First-principles data

SrZnIn$_3$ (space group #42) by PET-OMat-S (machine-learned potential) → shear modulus (Hill average) 19.24 GPa, Young's modulus (Hill average) 49.56 GPa, Poisson's ratio (Hill average) 0.288, longitudinal speed of sound in a polycrystal 3.241 km/s, transverse speed of sound in a polycrystal 1.768 km/s, elastic Debye temperature 196.1 K